Computed values

When Cd2MgO4Sn in #99 (at 10 GPa) is calculated with r2SCAN meta-GGA, the calculated VBM–CBM gap is 1.00 eV.